Relaxed structures from a DFT study of the ligand transfer F* + AlH(CH3)2 → H* + AlF(CH3)2, which hands H to a top Hf atom (originally bonded to 6 F) on HfF4(100)

They can include metastable forms and reference structures, such as a clean host or a free molecule. Learned potentials proposed many of the starting structures, and made any amorphous part.

A slab (AlC2F128H7Hf32), relaxed in r2SCAN+rVV10 with the first 54 atoms held:
170
Lattice="12.5099 0 0 -3.1301 12.1119 0 0 0 30" pbc="T T F"
F 6.862 3.337 6
F -0.847 4.198 6.009
F -0.958 9.393 6
F 3.844 10.254 6.009
F 12.185 1.041 6.611
F 3.534 3.062 6.595
F 4.365 7.097 6.611
F 8.224 9.118 6.595
F 9.27 5.714 6.898
F 1.45 11.769 6.898
F 7.005 0.626 7.086
F -0.815 6.682 7.086
F 9.272 3.13 7.294
F 1.452 9.186 7.294
Hf 7.364 2.529 7.61
Hf 10.753 4.718 7.566
Hf -0.456 8.585 7.61
Hf 2.933 10.774 7.566
F 1.586 2.205 8.095
F 6.276 8.261 8.095
F 4.196 5.037 8.199
F 8.885 11.093 8.199
F 5.468 2.561 8.308
F 10.158 8.617 8.308
F 11.482 2.902 8.389
F 3.661 8.958 8.389
Hf -0.117 1.059 8.47
Hf 3.429 3.119 8.461
Hf 4.573 7.115 8.47
Hf 8.118 9.175 8.461
F 7.421 4.031 8.985
F -0.319 5.206 9.028
F -0.399 10.087 8.985
F 4.371 11.262 9.028
F 1.973 4.347 9.243
F 6.662 10.404 9.243
F 10.512 0.708 9.254
F 3.602 1.217 9.28
F 8.157 1.512 9.276
F 6.129 6.044 9.302
F 2.691 6.764 9.254
F 8.292 7.274 9.28
F 0.337 7.568 9.277
F -1.691 12.1 9.302
F 9.638 5.04 9.384
F 1.818 11.096 9.384
F 0.243 1.979 10.409
F 4.248 3.604 10.396
Hf 7.881 5.522 10.368
Hf 1.084 5.927 10.354
F 4.932 8.034 10.409
F 8.938 9.661 10.396
Hf 0.06 11.578 10.368
Hf 5.774 11.983 10.354
F 7.149 0.326 11.403
F 0.616 4.198 11.446
F 6.285 4.603 11.403
F 2.781 5.403 11.416
F -0.657 6.347 11.424
F -1.532 10.649 11.411
F 7.469 11.462 11.419
F 4.667 0.393 11.49
F 2.288 0.918 11.524
F 9.421 1.508 11.53
F 8.663 3.907 11.457
F 9.347 6.435 11.531
F 6.977 6.988 11.501
F 1.636 7.571 11.513
F 0.845 9.971 11.466
F 5.295 10.266 11.457
Hf 0.915 2.273 12.341
Hf 4.384 4.43 12.313
Hf 5.61 8.327 12.331
Hf 9.08 10.481 12.307
F 0.009 0.383 12.352
F 2.784 3.08 12.366
F 4.69 6.454 12.357
F 7.474 9.15 12.352
F 5.165 2.567 12.733
F 11.419 2.56 12.708
F 3.612 8.639 12.728
F 9.851 8.624 12.738
F -0.266 8.121 13.048
Hf 5.953 0.709 13.098
F 7.549 2.074 13.146
Hf 9.43 2.886 13.125
F 10.369 4.75 13.066
Hf 10.662 6.771 13.137
Hf 1.611 8.912 13.118
F 2.499 10.808 13.082
F 3.983 0.496 13.95
F 0.878 3.631 13.923
F 5.712 4.761 13.891
F 5.613 9.661 13.944
F -2.11 10.797 13.923
F 4.492 11.822 13.874
F 9.748 0.996 14.023
F 1.599 1.216 14.046
F 8.104 4.232 13.983
F 3.17 4.896 13.975
F -0.223 5.816 14.007
F 6.368 7.28 13.992
F 0.261 10.188 14.042
F 7.874 10.963 13.984
F 8.773 6.591 14.059
F 1.909 7.055 14.051
F 6.031 1.358 15.04
Hf 6.11 11.355 15.036
F 10.173 3.211 15.053
Hf 1.449 5.25 15.121
Hf 7.147 5.692 15.101
F -1.683 7.578 15.061
F 2.376 9.287 15.059
Hf -0.657 11.722 15.082
F 2.247 3.574 16.042
F 5.359 6.074 16.027
F 8.252 0.755 16.128
F 6.725 3.878 16.105
F 6.981 9.796 16.109
F 4.524 10.466 16.116
F 1.148 11.234 16.147
F -2.467 12.039 16.127
F -0.189 4.463 16.179
F 8.871 5.197 16.236
F 0.563 6.9 16.235
F -1.037 9.976 16.258
F 10.55 0.065 16.433
F 2.822 1.091 16.437
F 2.813 5.937 16.443
F 7.543 7.24 16.424
Hf 2.691 10.098 16.945
Hf 6.814 2.011 16.97
F 4.817 2.449 17.019
Hf 10.433 4.111 16.995
Hf -0.915 8.063 17.022
F 3.514 8.254 17.05
F 9.559 8.447 17.135
F 11.523 2.297 17.153
F 8.767 2.864 17.248
F 10.875 6.138 17.334
F 6.169 0.028 17.399
F 1.017 9.072 17.491
Hf 12.012 0.456 17.804
Hf 7.615 8.775 17.83
Hf 2.849 2.622 17.89
Hf 4.342 6.387 17.88
F 5.76 7.942 18.017
F 8.776 10.562 18.096
F 3.767 4.427 18.217
F 1.288 1.062 18.392
F 1.325 3.591 18.519
H 5.885 5.598 18.496
F 6.35 10.219 18.697
F 6.733 2.287 18.812
F 3.571 10.091 18.795
F 10.492 4.033 18.861
F -0.98 8.224 18.888
F 11.112 0.676 19.434
F 3.63 1.814 19.402
F 3.443 6.894 19.454
F 8.143 8.05 19.473
H 8.492 0.805 19.692
Al 5.014 10.369 19.949
C 8.109 0.12 20.45
H 7.114 0.477 20.724
H 5.599 7.967 20.736
C 5.159 8.871 21.16
H 8.751 0.26 21.325
H 4.186 8.583 21.567
H 5.786 9.16 22.01
